Computed values

According to HSE03, the (100) face of In₂Ga₃AsSb₄ in No. 44 (t_film = 4.4 Å) has a CBM depth below vacuum of 3.81 eV.
According to HSE06, the (001) face of Ca₂BN₂F in No. 62 (t_film = 14.9 Å) has a CBM depth below vacuum of 1.73 eV.
According to TM, the (110) surface of Sr2RuH6 in Fm-3m (8.0 Å film) has a CBM depth below vacuum of 2.14 eV.
At the r²SCAN level, the (010) face of LaO₂ in No. 12 (t_film = 4.1 Å) shows a CBM depth below vacuum of 0.85 eV.